* Y8HfTi3Sn4O28 (space group P2/m, no. 10): r2SCANh volume 12.3 Å³/atom
* L12 Pt3In(110) (space group Pm-3m, no. 221): r²SCAN surface energy 1.58 J/m2
* SrNi4O8 (space group R-3m): HSE06 energy of formation -1.26 eV/atom
* Ca2ZrN2 (space group P-3m1, no. 164): r2SCAN+rVV10 bulk modulus 89 GPa